Calculations on an added chlorine atom in amorphous TiN (mean across simulation cells, at the energetically most favorable site) with r2SCAN meta-GGA (remark: a most stable site has a host atom moved to another place, and a lower one may have been missed; a learned potential made the glass) yield a distance from Cl to the nearest host atom of 2.35 Å and a coordination number of Cl of 5.5.